compound  space group  case  measured  theory  remark  net magnetization [μB/atom]
FeCo2Pt  Pmmm  -  -  DFT-r2SCAN  -  1.74
MnFeI₄  -  two-dimensional (2D) nanosheet  -  DFT-HSE06  not the ground state  1.50
MnBi  P63/mmc  +2.4% biaxial strain in the (0001) plane, other dimensions held  unstrained MnBi (NiAs type, P63/mmc): saturation moment per atom = 1.98 μB (annealed above 200 C)  DFT-PBEsol  -  1.71
rutile NiF2  P42/mnm  +1.6% biaxial strain in the (001) plane  -  r2SCAN+rVV10  -  0.00
orthorhombic FeNiB₂  Amm2  uniaxial [010] strain of -2%  -  vdW-DF-C09  -  0.18
HfCrN  Cmmm  +2.25% shear strain between [100] and [001]  -  DFT-PBEsol  -  0.26
MnAl3N  P4/mmm  -  -  DFT (LDA)  -  0.58
tetragonal Ba₂FeNbO₆  P4/mmm  -  -  DFT-PBEsol  -  0.40
Fe6GaSb  P-6m2  spins ferromagnetic  -  DFT-r2SCAN  -  1.93
tetragonal LiLuCrO₄  P4/nmm  -  -  DFT-r2SCAN  -  0.29
monoclinic Ba₂ZrRuO₆  C2/m  keeping the Sr₂ZrRuO₆ lattice  -  WC  -  0.20
Ni4FeRu3  R-3m  at 7.5 GPa  -  RPBE  -  0.56
Hg2Fe2Nb2O9  P-3c1  -  -  DFT-r2SCAN  -  0.00
orthorhombic Fe₂VSi₂  Pbcm  -  -  DFT-PBE  -  0.53
orthorhombic Hf₃Fe₂Si₃  Cmcm  -  -  DFT-PBE  -  0.00
orthorhombic Fe₂OSe  Cmmm  +2% isotropic strain within the (001) plane  -  DFT-r2SCAN  -  0.00